{"formula": "the reaction SiHF3* → SiF3* + H* on Si-terminated CoSi2(111)", "xc": "harmonic transition-state theory on RPBE//rev-vdW-DF2", "remark": "DFT didn't follow the whole path", "log10 of the rate constant of the forward reaction in s⁻¹ at 200 °C": 4.6, "log10 of the rate constant of the forward reaction in s⁻¹ at 300 °C": 5.9, "log10 of the rate constant of the forward reaction in s⁻¹ at 400 °C": 6.8, "base-10 logarithm of the per-site reverse rate constant in s⁻¹ at 300 °C and unit coverages": 0.8, "log10 of the reactive sticking coefficient at 300 °C": -10.3}
{"formula": "K on Ti's site in amorphous Ti42C17N41", "case": "mean over sites", "xc": "PBEsol on r2SCAN geometries", "remark": "not checked against measurements; a learned potential made the glass; only 1 site gave a value; sites were chosen for an easy hop of the host's atom", "activation barrier for a jump into an adjacent vacant Ti site [eV]": 1.44}
{"formula": "CHNH* → CH* + NH* on the N-terminated ε-TaN(101̄1) surface", "xc": "rev-vdW-DF2", "remark": "this method missed its lab check", "reaction barrier measured from the adsorbed reactant [eV]": 1.69}
{"formula": "amorphous GaZnO_x (Ga/Zn = 2/1)", "case": "Zn atom (bonded to 5 O; 3.71 Å from the defect) at an O vacancy holding one H (charge +1; as H on metal; the missing O was bonded to 2 Ga and 1 Zn; nearest metals Ga at 1.8 Å, Zn at 2.2 Å, Ga at 2.8 Å, Ga at 3.1 Å and Ga at 3.3 Å)", "xc": "DFT-r2SCAN", "remark": "such values missed their lab check; a learned potential made the glass", "⁶⁷Zn quadrupole coupling constant (C_Q) [MHz]": 22.1, "EFG asymmetry parameter η": 0.46}
{"formula": "aqueous conversion of [Sr(C2H4O7P2)(H2O)5]²⁻ (distorted square antiprismatic, singlet, ligand bound by 1 alcohol OH and 2 phosphoryl O, protonated at coordinated alcohol O) to [Sr(C2H5O7P2)(OH)(H2O)6]²⁻ (square antiprismatic, singlet, ligand bound by 1 phosphoryl O, protonated at alcohol O and phosphoryl O)", "case": "balanced by liquid water; ligand, in any protonation state: 1-hydroxyethane-1,1-diphosphonate", "xc": "r2SCAN-D4/SMD//B3LYP-D4 with no outer waters", "remark": "not checked against measurements", "standard Gibbs free energy change at 25 °C [kJ/mol]": 28.0}
{"formula": "amorphous form of In₂O₃", "case": "In atom (bonded to 5 O at 2.10 to 2.18 Å), quenched, defect-free, sample ID 4", "xc": "r2SCAN with semicore states", "remark": "such values missed their lab check, which had only other elements; a learned potential made the glass; the sign means little, as η is near 1", "¹¹⁵In quadrupolar coupling constant C_Q [MHz]": 192}
{"formula": "dipolar dissociation (DD) channel e⁻ + CuCl(C₂H₄) → Cl⁻ + [Cu(C₂H₄)]⁺ + e⁻ (gas phase)", "xc": "CCSD(T)//ωB97X-D3(BJ)", "remark": "not checked against measurements", "thermodynamic threshold energy at 0 K [eV]": 7.60}
{"formula": "P-doped (112̄2)[11̄00] symmetric tilt grain boundary in hcp Ru", "case": "on Ru sites, solute coverage 1.06 atoms/nm²", "xc": "DFT-r2SCAN", "minimum P-Ru internuclear distance [Å]": 2.45, "Bader charge of the P solute [e]": -0.35, "additional expansion perpendicular to the boundary plane vs. the clean boundary [Å]": -0.02}
{"formula": "dissociation of adsorbed CH₃CH into CH₃C* and H* on Si-terminated C54 TiSi₂(111)", "xc": "r2SCAN+rVV10//rev-vdW-DF2", "remark": "the same calculation in rev-vdW-DF2 missed its lab check", "reaction barrier measured from the adsorbed reactant [eV]": 0.64}
{"formula": "capacitor at V = 0 (film: wurtzite AlN (0001), both electrodes: CoSi₂ (001) with Si termination)", "case": "8 cation planes thick, fluorite-type CoSi2 strained to fit the film, abrupt single-domain model, planes counted from the interface that the polarization points away from", "xc": "r2SCAN+rVV10", "remark": "not checked against measurements; an electrode reconstructed", "layer-averaged cation Bader charge (cation layer 7) [e]": 2.40, "layer-averaged cation Bader charge (cation layer 8) [e]": 2.30}
{"formula": "electron ionization of gaseous Fe(CO)₄(NH₃) with neutral loss of Fe(CO)₃(NH₃) to leave CO⁺ and 2 free electrons", "xc": "PBE0-D3(BJ)//ωB97X-D3(BJ)", "remark": "not checked against measurements; the double hybrid and the other functionals disagree", "thermodynamic threshold energy at 0 K [eV]": 15.09}
{"formula": "pair of neutral Kr and Ba atoms in vacuum", "case": "state: lowest found, energy reference: free atoms", "xc": "scalar-relativistic MP2", "remark": "not checked against measurements", "interaction potential at an internuclear distance of 4 Å [eV]": 0.057}
{"formula": "amorphous oxide with a metal composition of In:Ga:Zn = 2:1:3", "case": "O atom (bonded to 1 In, 1 Ga and 2 Zn at 1.88 to 2.21 Å), quenched, defect-free, sample ID 1", "xc": "LAK on r2SCAN geometries", "remark": "such values missed their lab check; a learned potential made the glass", "nuclear quadrupole coupling constant C_Q of ¹⁷O [MHz]": 2.47}
{"formula": "amorphous form of InGaZnO₄", "case": "O atom (bonded to 1 In, 1 Ga and 1 Zn; 3.31 Å from the defect) at interstitial H (charge -1; as a hydroxyl; nearest metals Zn at 2.4 Å, In at 2.6 Å, In at 2.6 Å, Zn at 2.8 Å and In at 3.2 Å)", "xc": "HSE06 on r2SCAN geometries", "remark": "such values missed their lab check; a learned potential made the glass; it may ionize in a larger cell; metals trap two of the electrons, and in HSE06 such forms are almost never as stable as charge +1; includes a lasting rearrangement of the glass", "nuclear quadrupole coupling constant C_Q of ¹⁷O [MHz]": -4.21}
{"formula": "quartz (silica)", "sg": "P3₂21", "case": "interstitial Pt (Ptᵢ), global-minimum configuration found for each charge state", "xc": "DD-r2SCAN", "remark": "not checked against measurements", "(+/2+) thermodynamic transition level above the valence band edge [eV]": 3.41, "∂(ε(+2/+1) − E_VBM)/∂P [meV/GPa]": 37, "shift per unit pressure of the (+2/+1) trap depth measured from the conduction band edge, EC − ET [meV/GPa]": 92}
{"formula": "amorphous hydrogenated silicon nitride (SiN:H) with 20 atomic percent hydrogen (simulation cell Si₄₄N₆₂H₂₆)", "case": "reaction Si-N + CH3OH → Si-OCH3 + H-N of one molecule with one Si-N bond, at one 1.79 Å bond picked for a low transition state, with the attacked Si bonded to 1 H and 3 N, and the leaving N to 1 H and 2 Si at angles of 119° and 126° to the bond", "xc": "r2SCAN+rVV10", "remark": "barely checked against measurements; the glass is a bond-switching model; probably about 0.2 eV too low, to judge by coupled cluster on molecules", "barrier height from the molecule's lowest-energy configuration adjacent to the bond [eV]": 0.37}